Within r2SCAN+rVV10, cubic Pr3Au3Sb4 (space group I-43d, #220) is found to have an average net Bader charge per Pr atom of 1.65 e, an average net Bader charge per Au atom of -1.05 e and an average net Bader charge per Sb atom of -0.45 e.
rhombohedral LaScSe2 (space group R3m, #160) was studied in DFT (r2SCAN), where its average net Bader charge per La atom equals 1.26 e, its average net Bader charge per Sc atom equals 1.64 e and its average net Bader charge per Se atom equals -1.45 e.
Within r2SCAN+rVV10, Y3Se2 (space group R-3m) is found to have an average net Bader charge per Y atom of 1.08 e and an average net Bader charge per Se atom of -1.62 e.
Within DFT (r2SCAN), tetragonal NaAlGe (space group P4/nmm, #129) is found to have an average net Bader charge per Na atom of 0.82 e, an average net Bader charge per Al atom of 1.64 e and an average net Bader charge per Ge atom of -2.46 e.
hexagonal SrRh6Ge3Si (space group P-6m2, #187) was studied in DFT (r2SCAN), where its average net Bader charge per Sr atom equals 1.36 e, its average net Bader charge per Rh atom equals -0.48 e, its average net Bader charge per Ge atom equals 0.20 e and its average net Bader charge per Si atom equals 0.93 e.
Within r2SCAN+U, triclinic NaCeCl4 (space group P-1, #2) is found to have an average net Bader charge per Na atom of 0.90 e, an average net Bader charge per Ce atom of 2.11 e and an average net Bader charge per Cl atom of -0.75 e.
orthorhombic VOTe (space group Pmmn, #59) was studied in r2SCAN+rVV10, where its average net Bader charge per V atom equals 1.70 e, its average net Bader charge per O atom equals -1.19 e and its average net Bader charge per Te atom equals -0.51 e.
Zr3Fe2In3 (space group P-62m) was studied in DFT (r2SCAN), where its average net Bader charge per Zr atom equals 1.26 e, its average net Bader charge per Fe atom equals -1.03 e and its average net Bader charge per In atom equals -0.58 e.
Within DFT (r2SCAN), orthorhombic SrFe2Al3 (space group Cmcm, #63) is found to have an average net Bader charge per Sr atom of 1.30 e, an average net Bader charge per Fe atom of -1.41 e and an average net Bader charge per Al atom of 0.51 e.
Within DFT (r2SCAN), Sc2V2Ge2N (space group I4/mmm) is found to have an average net Bader charge per Sc atom of 1.57 e, an average net Bader charge per V atom of 1.10 e, an average net Bader charge per Ge atom of -1.76 e and an average net Bader charge per N atom of -1.83 e.
Within r2SCAN+rVV10, trigonal LiSrBiCl6 (space group P-31c, #163) is found to have an average net Bader charge per Li atom of 0.93 e, an average net Bader charge per Sr atom of 1.63 e, an average net Bader charge per Bi atom of 1.75 e and an average net Bader charge per Cl atom of -0.72 e.
MnFeO3 (space group Ibca) was studied in r2SCAN+U, where its average net Bader charge per Mn atom equals 1.82 e, its average net Bader charge per Fe atom equals 1.93 e and its average net Bader charge per O atom equals -1.25 e.
Sr12Mn6O23 (space group P-1) was studied in r2SCAN+U, where its average net Bader charge per Sr atom equals 1.58 e, its average net Bader charge per Mn atom equals 1.89 e and its average net Bader charge per O atom equals -1.32 e.
Within DFT (r2SCAN), hexagonal Ac(HSO4)3 (space group P63, #173) is found to have an average net Bader charge per Ac atom of 2.53 e, an average net Bader charge per H atom of 0.65 e, an average net Bader charge per S atom of 4.08 e and an average net Bader charge per O atom of -1.39 e.
NbPd12Cu3 (space group P4/mmm) was studied in DFT (r2SCAN), where its average net Bader charge per Nb atom equals 1.57 e, its average net Bader charge per Pd atom equals -0.20 e and its average net Bader charge per Cu atom equals 0.29 e.
Within DFT (r2SCAN), tetragonal BaRhPdSb2 (space group P4/nmm, #129) is found to have an average net Bader charge per Ba atom of 1.27 e, an average net Bader charge per Rh atom of -0.76 e, an average net Bader charge per Pd atom of -0.51 e and an average net Bader charge per Sb atom of -0.01 e.
monoclinic Cs2S2O8 (space group P21/c, #14) was studied in DFT (r2SCAN), where its average net Bader charge per Cs atom equals 0.93 e, its average net Bader charge per S atom equals 3.95 e and its average net Bader charge per O atom equals -1.22 e.
tetragonal Sc2ZrPdO (space group P4/mmm, #123) was studied in DFT (r2SCAN), where its average net Bader charge per Sc atom equals 1.44 e, its average net Bader charge per Zr atom equals 1.29 e, its average net Bader charge per Pd atom equals -2.59 e and its average net Bader charge per O atom equals -1.59 e.
orthorhombic Sc6Co5Zn (space group Immm, #71) was studied in DFT (r2SCAN), where its average net Bader charge per Sc atom equals 1.43 e, its average net Bader charge per Co atom equals -1.47 e and its average net Bader charge per Zn atom equals -1.26 e.
Y6MgZn5 (space group Immm) was studied in DFT (r2SCAN), where its average net Bader charge per Y atom equals 1.41 e, its average net Bader charge per Mg atom equals 0.24 e and its average net Bader charge per Zn atom equals -1.74 e.
Within r2SCAN+rVV10, Y3PdTe2 (space group C2/m) is found to have an average net Bader charge per Y atom of 1.70 e, an average net Bader charge per Pd atom of -2.19 e and an average net Bader charge per Te atom of -1.45 e.
Within DFT (r2SCAN), Sc12Ni5Ga (space group Immm) is found to have an average net Bader charge per Sc atom of 1.13 e, an average net Bader charge per Ni atom of -2.19 e and an average net Bader charge per Ga atom of -2.59 e.
Ti6PtBi (space group Pm-3) was studied in DFT (r2SCAN), where its average net Bader charge per Ti atom equals 0.74 e, its average net Bader charge per Pt atom equals -2.84 e and its average net Bader charge per Bi atom equals -1.59 e.
tetragonal Ru4Zn3 (space group I4/mmm, #139) was studied in DFT (r2SCAN), where its average net Bader charge per Ru atom equals -0.14 e and its average net Bader charge per Zn atom equals 0.18 e.
orthorhombic Y6AgGa2 (space group Immm, #71) was studied in DFT (r2SCAN), where its average net Bader charge per Y atom equals 1.13 e, its average net Bader charge per Ag atom equals -2.56 e and its average net Bader charge per Ga atom equals -2.10 e.
tetragonal CoSn2 (space group I4/mcm, #140) was studied in DFT (r2SCAN), where its average net Bader charge per Co atom equals -0.37 e and its average net Bader charge per Sn atom equals 0.19 e.
Within DFT (r2SCAN), monoclinic Fe5Co4Ge (space group C2/m, #12) is found to have an average net Bader charge per Fe atom of 0.22 e, an average net Bader charge per Co atom of -0.22 e and an average net Bader charge per Ge atom of -0.24 e.
tetragonal PbPdCl4 (space group I-4m2, #119) was studied in r2SCAN+rVV10, where its average net Bader charge per Pb atom equals 1.38 e, its average net Bader charge per Pd atom equals 0.67 e and its average net Bader charge per Cl atom equals -0.51 e.
Within DFT (r2SCAN), monoclinic Na2Sc(CO3)(PO4) (space group P21/m, #11) is found to have an average net Bader charge per Na atom of 0.90 e, an average net Bader charge per Sc atom of 2.16 e, an average net Bader charge per C atom of 2.37 e, an average net Bader charge per P atom of 3.88 e and an average net Bader charge per O atom of -1.46 e.
hexagonal Hf3Zr3MnBi2 (space group P-62m, #189) was studied in DFT (r2SCAN), where its average net Bader charge per Hf atom equals 0.77 e, its average net Bader charge per Zr atom equals 1.04 e, its average net Bader charge per Mn atom equals -2.02 e and its average net Bader charge per Bi atom equals -1.70 e.
Within DFT (r2SCAN), monoclinic La4RuCu (space group C2/c, #15) is found to have an average net Bader charge per La atom of 0.77 e, an average net Bader charge per Ru atom of -1.59 e and an average net Bader charge per Cu atom of -1.47 e.
rhombohedral YNiCu2 (space group R3m, #160) was studied in DFT (r2SCAN), where its average net Bader charge per Y atom equals 1.69 e, its average net Bader charge per Ni atom equals -0.73 e and its average net Bader charge per Cu atom equals -0.48 e.